Within TASK on r²SCAN geometries, anatase TiO2 (I41/amd) with Cl on 0.781% of the O sites (4.6×10²⁰ cm⁻³) (periodic array of neutral dopants, at the undoped r2SCAN lattice, site symmetry m, no spin-orbit coupling) (remark: the same calculation in HSE06 missed its lab check; another form is close in energy, and other methods may prefer it) is found to have a computed change in the band gap (undoped host with as many electrons in jellium) of 0.027 eV, an optical effective mass (undoped host with as many electrons in jellium) of 0.812 m_e and a unscreened plasma energy (undoped host with as many electrons in jellium) of 0.881 eV.
heavily doped InAs (F-43m) with 3.12% substitution of As by Sn ([Sn] = 5.6×10²⁰ cm⁻³) (periodic array of neutral dopants, at the undoped r2SCAN+rVV10 lattice, no spin-orbit coupling) was studied in TASK on r²SCAN geometries (remark: the same calculation in HSE06 missed its lab check), where its computed change in the band gap (undoped host with as many holes in jellium) equals 0.012 eV, its rise of the absorption edge (undoped host with as many holes in jellium) equals 0.376 eV, its optical effective mass (undoped host with as many holes in jellium) equals 0.462 m_e and its unscreened plasma energy (undoped host with as many holes in jellium) equals 1.29 eV.
Within DFT (r2SCAN), W-doped Zn₂SnO₄ (P₄₁₂₂), 12.5% W_Zn, 3.1×10²¹ cm⁻³ (periodic array of neutral dopants, site beside 6 O, at the undoped r2SCAN lattice, site symmetry 2, no spin-orbit coupling) (remark: the same calculation in HSE06 missed its lab check) is found to have a computed change in the band gap (undoped host with as many electrons in jellium) of -0.042 eV, a rise of the absorption edge (undoped host with as many electrons in jellium) of 1.892 eV, an optical effective mass (undoped host with as many electrons in jellium) of 0.585 m_e and a unscreened plasma energy (undoped host with as many electrons in jellium) of 2.70 eV.
In-doped Zn₂SnO₄ (P₄₁₂₂), 6.25% In_Zn, 1.5×10²¹ cm⁻³ (periodic array of neutral dopants, site beside 6 O, at the undoped r2SCAN lattice, site symmetry 2, no spin-orbit coupling) was studied in TASK on r²SCAN geometries (remark: the same calculation in HSE06 missed its lab check; another form is close in energy, and other methods may prefer it), where its computed change in the band gap (undoped host with as many electrons in jellium) equals -0.055 eV, its rise of the absorption edge (undoped host with as many electrons in jellium) equals 1.244 eV, its optical effective mass (undoped host with as many electrons in jellium) equals 0.481 m_e and its unscreened plasma energy (undoped host with as many electrons in jellium) equals 2.10 eV.
Within TASK on r²SCAN geometries, InAlP2 (P-4m2) with S on 3.12% of the P sites (6.8×10²⁰ cm⁻³) (ordered alloy, periodic array of neutral dopants, at the undoped r2SCAN lattice, no spin-orbit coupling) (remark: the same calculation in HSE06 missed its lab check; the band edge that is followed isn't the host's outermost in this method) is found to have a computed change in the band gap (undoped host with as many electrons in jellium) of -0.033 eV.
bismuth-doped Si₃Ge (P-4m2) containing 3.8×10²⁰ cm⁻³ of substitutional Bi_Si (1.04% of that sublattice) (ordered alloy, periodic array of neutral dopants, site beside 2 Si and 2 Ge, at the undoped r2SCAN lattice, site symmetry mm2, no spin-orbit coupling) was studied in DFT (r2SCAN) (remark: the same calculation in HSE06 missed its lab check; another form is close in energy, and other methods may prefer it), where its computed change in the band gap (undoped host with as many electrons in jellium) equals 0.000 eV.
wurtzite-structure CdS (P6₃mc) with an Ga concentration of 1.2×10²¹ cm⁻³, i.e. 6.25% of the Cd replaced (periodic array of neutral dopants, at the undoped r2SCAN+rVV10 lattice, no spin-orbit coupling) was studied in LAK on r²SCAN geometries (remark: the same calculation in HSE06 missed its lab check), where its computed change in the band gap (undoped host with as many electrons in jellium) equals -0.004 eV, its rise of the absorption edge (undoped host with as many electrons in jellium) equals 1.518 eV, its optical effective mass (undoped host with as many electrons in jellium) equals 0.509 m_e and its unscreened plasma energy (undoped host with as many electrons in jellium) equals 1.84 eV.
Within TASK on r²SCAN geometries, P63mc ZnO containing 1.2×10²¹ cm⁻³ of As_Zn substitutional defects (2.78% of Zn sites) (periodic array of neutral dopants, at the undoped r2SCAN lattice, site symmetry m, no spin-orbit coupling) (remark: the same calculation in HSE06 missed its lab check; another form is close in energy, and other methods may prefer it) is found to have a computed change in the band gap (undoped host with as many electrons in jellium) of -0.068 eV, a rise of the absorption edge (undoped host with as many electrons in jellium) of 1.225 eV, an optical effective mass (undoped host with as many electrons in jellium) of 0.458 m_e and a unscreened plasma energy (undoped host with as many electrons in jellium) of 1.88 eV.
Within HSE06 on r²SCAN geometries, BN in the cubic F-43m structure with 6.25% of the N atoms replaced by C (5.3×10²¹ cm⁻³) (periodic array of neutral dopants, at the undoped r2SCAN lattice, no spin-orbit coupling) (remark: this method missed its lab check) is found to have a computed change in the band gap (undoped host with as many holes in jellium) of -0.043 eV, an optical effective mass (undoped host with as many holes in jellium) of 0.714 m_e and a unscreened plasma energy (undoped host with as many holes in jellium) of 3.20 eV.
Within HSE06 on r²SCAN geometries, heavily doped ZnSe (F-43m) with 3.12% substitution of Zn by Na ([Na] = 6.9×10²⁰ cm⁻³) (periodic array of neutral dopants, at the undoped r2SCAN lattice, no spin-orbit coupling) (remark: this method missed its lab check) is found to have a computed change in the band gap (undoped host with as many holes in jellium) of -0.003 eV, a rise of the absorption edge (undoped host with as many holes in jellium) of 0.280 eV, an optical effective mass (undoped host with as many holes in jellium) of 0.668 m_e and a unscreened plasma energy (undoped host with as many holes in jellium) of 1.19 eV.
heavily doped GaSb (F-43m) with 1.56% substitution of Ga by Mg ([Mg] = 2.7×10²⁰ cm⁻³) (periodic array of neutral dopants, at the undoped r2SCAN+rVV10 lattice, no spin-orbit coupling) was studied in TASK on r²SCAN geometries (remark: the same calculation in HSE06 missed its lab check), where its computed change in the band gap (undoped host with as many holes in jellium) equals 0.000 eV, its rise of the absorption edge (undoped host with as many holes in jellium) equals 0.321 eV, its optical effective mass (undoped host with as many holes in jellium) equals 0.293 m_e and its unscreened plasma energy (undoped host with as many holes in jellium) equals 1.14 eV.
Within HSE06 on r²SCAN geometries, S-doped GaP (F-43m, 6.25% of P sites substituted, 1.5×10²¹ cm⁻³) (periodic array of neutral dopants, at the undoped r2SCAN lattice, no spin-orbit coupling) (remark: this method missed its lab check) is found to have a computed change in the band gap (undoped host with as many electrons in jellium) of -0.061 eV.
Zn-doped SiGe (F-43m, 6.25% of Si sites substituted, 1.5×10²¹ cm⁻³) (ordered alloy, periodic array of neutral dopants, at the undoped r2SCAN lattice, no spin-orbit coupling) was studied in DFT (r2SCAN) (remark: the same calculation in HSE06 missed its lab check), where its computed change in the band gap (undoped host with as many holes in jellium) equals 0.064 eV, its optical effective mass (undoped host with as many holes in jellium) equals 0.394 m_e and its unscreened plasma energy (undoped host with as many holes in jellium) equals 3.20 eV.
BN in the cubic F-43m structure with 1.56% of the N atoms replaced by O (1.3×10²¹ cm⁻³) (periodic array of neutral dopants, at the undoped r2SCAN lattice, no spin-orbit coupling) was studied in LAK on r²SCAN geometries (remark: the same calculation in HSE06 missed its lab check), where its computed change in the band gap (undoped host with as many electrons in jellium) equals -0.022 eV, its optical effective mass (undoped host with as many electrons in jellium) equals 0.425 m_e and its unscreened plasma energy (undoped host with as many electrons in jellium) equals 2.08 eV.
Si3Ge (P-4m2) with Sb on 1.56% of the Ge sites (1.9×10²⁰ cm⁻³) (ordered alloy, periodic array of neutral dopants, at the undoped r2SCAN lattice, no spin-orbit coupling) was studied in LAK on r²SCAN geometries (remark: the same calculation in HSE06 missed its lab check), where its computed change in the band gap (undoped host with as many electrons in jellium) equals 0.002 eV.
heavily doped BAs (F-43m) with 1.56% substitution of B by Be ([Be] = 5.7×10²⁰ cm⁻³) (periodic array of neutral dopants, at the undoped r2SCAN lattice, no spin-orbit coupling) was studied in TASK on r²SCAN geometries (remark: the same calculation in HSE06 missed its lab check), where its computed change in the band gap (undoped host with as many holes in jellium) equals 0.010 eV, its optical effective mass (undoped host with as many holes in jellium) equals 0.292 m_e and its unscreened plasma energy (undoped host with as many holes in jellium) equals 1.64 eV.
cubic ZnS (F-43m) with I on 6.25% of the S sites (1.6×10²¹ cm⁻³) (periodic array of neutral dopants, at the undoped r2SCAN lattice, no spin-orbit coupling) was studied in HSE06 on r²SCAN geometries (remark: this method missed its lab check), where its computed change in the band gap (undoped host with as many electrons in jellium) equals -0.174 eV.
Within DFT (r2SCAN), Si-doped BP (F-43m, 6.25% of P sites substituted, 2.7×10²¹ cm⁻³) (periodic array of neutral dopants, at the undoped r2SCAN lattice, no spin-orbit coupling) (remark: the same calculation in HSE06 missed its lab check) is found to have a computed change in the band gap (undoped host with as many holes in jellium) of 0.039 eV, an optical effective mass (undoped host with as many holes in jellium) of 0.448 m_e and a unscreened plasma energy (undoped host with as many holes in jellium) of 2.87 eV.
wurtzite-structure CdSe (P6₃mc) with an In concentration of 1.1×10²¹ cm⁻³, i.e. 6.25% of the Cd replaced (periodic array of neutral dopants, at the undoped r2SCAN+rVV10 lattice, no spin-orbit coupling) was studied in HSE06 on r²SCAN geometries (remark: this method missed its lab check), where its computed change in the band gap (undoped host with as many electrons in jellium) equals -0.128 eV, its rise of the absorption edge (undoped host with as many electrons in jellium) equals 1.534 eV, its optical effective mass (undoped host with as many electrons in jellium) equals 0.433 m_e and its unscreened plasma energy (undoped host with as many electrons in jellium) equals 1.87 eV.
Si:Be (Fd-3m, [Be] = 3.9×10²⁰ cm⁻³, 0.781% of Si sites) (periodic array of neutral dopants, at the undoped r2SCAN lattice, no spin-orbit coupling) was studied in HSE06 on r²SCAN geometries (remark: this method missed its lab check), where its computed change in the band gap (undoped host with as many holes in jellium) equals -0.009 eV, its optical effective mass (undoped host with as many holes in jellium) equals 0.367 m_e and its unscreened plasma energy (undoped host with as many holes in jellium) equals 1.71 eV.
heavily doped InSb (F-43m) with 3.12% substitution of In by Sn ([Sn] = 4.5×10²⁰ cm⁻³) (periodic array of neutral dopants, at the undoped r2SCAN+rVV10 lattice, no spin-orbit coupling) was studied in HSE06 on r²SCAN geometries (remark: this method missed its lab check), where its computed change in the band gap (undoped host with as many electrons in jellium) equals -0.012 eV.
Within TASK on r²SCAN geometries, MgZnO₂ in space group Pmc2₁ doped to 1.3×10²¹ cm⁻³ with Ga on the Zn sublattice (6.25% of sites) (ordered alloy, periodic array of neutral dopants, at the undoped r2SCAN lattice, no spin-orbit coupling) (remark: the same calculation in HSE06 missed its lab check) is found to have a computed change in the band gap (undoped host with as many electrons in jellium) of -0.095 eV, a rise of the absorption edge (undoped host with as many electrons in jellium) of 0.948 eV, an optical effective mass (undoped host with as many electrons in jellium) of 0.512 m_e and a unscreened plasma energy (undoped host with as many electrons in jellium) of 1.89 eV.
In₂O₃ in the Ia-3 structure with 1.04% substitution of O by Cl (4.8×10²⁰ cm⁻³) (periodic array of neutral dopants, at the undoped r2SCAN lattice, no spin-orbit coupling) was studied in DFT (r2SCAN) (remark: the same calculation in HSE06 missed its lab check), where its computed change in the band gap (undoped host with as many electrons in jellium) equals -0.009 eV, its rise of the absorption edge (undoped host with as many electrons in jellium) equals 0.846 eV, its optical effective mass (undoped host with as many electrons in jellium) equals 0.329 m_e and its unscreened plasma energy (undoped host with as many electrons in jellium) equals 1.41 eV.
Ge (Fd-3m) with Mg on 3.12% of the Ge sites (1.4×10²¹ cm⁻³) (periodic array of neutral dopants, at the undoped r2SCAN lattice, no spin-orbit coupling, conduction band edge taken at L) was studied in HSE06 on r²SCAN geometries (remark: this method missed its lab check; the band edge that is followed isn't the host's outermost in this method), where its computed change in the band gap (undoped host with as many holes in jellium) equals -0.034 eV.